In5N3P2 (space group R3m) | r²SCAN | N(E) within ~0.2 eV of E_F 0.071 states/eV per atom
MgAuIn (space group #216), (110) surface plane, 9.1 Å thick | GGA-PBEsol | N(E) within ~0.2 eV of E_F 0.392 states/eV per atom
tantalum monoxide (TaO) (space group #221), (110) surface plane, 15.8 Å thick | HSE | N(E) within ~0.2 eV of E_F 0.284 states/eV per atom
BaZrIr (space group #129), (100) surface plane, 9.3 Å thick | vdW-DF3-opt1 | N(E) within ~0.2 eV of E_F 1.204 states/eV per atom
SrMg₂Ag, (001) thin film, thickness ~13 Å, Cd replacing the outermost Mg atoms | GGA-PBEsol (remark: doubtful) | N(E) within ~0.2 eV of E_F 0.538 states/eV per atom
PtCu₃ (space group #139), (100) surface plane, 3.7 Å thick | r²SCAN+SOC | N(E) within ~0.2 eV of E_F 0.511 states/eV per atom
ZnAl (space group #123), (110) surface plane, 6.0 Å thick | HSE | N(E) within ~0.2 eV of E_F 0.361 states/eV per atom
MnCo₅Ga₂ (space group #139), (100) surface plane, 4.0 Å thick | GGA-PBEsol | N(E) within ~0.2 eV of E_F 1.111 states/eV per atom | spin polarisation in the vicinity of the Fermi level -56.03 % | maximum atom-resolved spin moment 3.411 μ_B
BaCuMnSe₃ (space group #63), (110) surface plane, 7.6 Å thick | r²SCAN+rVV10 | N(E) within ~0.2 eV of E_F 0.293 states/eV per atom | spin polarisation in the vicinity of the Fermi level 98.58 % | maximum atom-resolved spin moment 4.182 μ_B
Ti₂NbZn₃ (space group #123) | r²SCAN | N(E) within ~0.2 eV of E_F 0.866 states/eV per atom
Rh₃Ga (space group #221), (111) surface plane, 8.8 Å thick | HSE12s | N(E) within ~0.2 eV of E_F 0.596 states/eV per atom
terbium hexaboride (TbB₆) (space group #221) | PBEsol+SOC | N(E) within ~0.2 eV of E_F 0.948 states/eV per atom | maximum atom-resolved spin moment 5.470 μ_B | maximum absolute m_orb over all atomic sites 2.047 μ_B
V (space group Pm-3n), (001) surface, 6.5 Å film | MS-PBEl | N(E) within ~0.2 eV of E_F 1.514 states/eV per atom
Y₅Ag (space group #123), (110) surface plane, 5.0 Å thick | GGA-PBEsol | N(E) within ~0.2 eV of E_F 2.150 states/eV per atom
Zr₂Co₂Sn, (100) thin film, slab thickness of about 11 Å, surface indexed in the ordered cell | r²SCAN | N(E) within ~0.2 eV of E_F 0.674 states/eV per atom
Ca₃Sn (space group #176) | HSEsol | N(E) within ~0.2 eV of E_F 0.263 states/eV per atom
PtPd₅GeSi₂ (space group #38) | vdW-DF-cx | N(E) within ~0.2 eV of E_F 0.209 states/eV per atom
PdAuNiSn₂ (space group #156), (11-20) surface plane, 8.7 Å thick | GGA-PBEsol (remark: doubtful) | N(E) within ~0.2 eV of E_F 0.521 states/eV per atom
Sr₃Cu₂Ge₃ (space group #63), (001) surface plane, 7.9 Å thick | r²SCAN+rVV10 | N(E) within ~0.2 eV of E_F 0.912 states/eV per atom
NbAu₂Zn₃ (space group #123), (101) surface plane, 5.5 Å thick | GGA-PBEsol | N(E) within ~0.2 eV of E_F 0.590 states/eV per atom
NbRu2NiAl2 (space group Amm2), (010) surface, 6.3 Å film | GGA-PBEsol | N(E) within ~0.2 eV of E_F 0.722 states/eV per atom
AuIn₈ (space group #139) | BEEF-vdW | N(E) within ~0.2 eV of E_F 0.439 states/eV per atom
double perovskite Sr₂CoOsO₆ (space group #87) | r²SCAN | N(E) within ~0.2 eV of E_F 0.686 states/eV per atom | spin polarisation in the vicinity of the Fermi level 24.72 % | maximum atom-resolved spin moment 2.789 μ_B
Sc₆CN₂ (space group #12) | LDA | N(E) within ~0.2 eV of E_F 0.686 states/eV per atom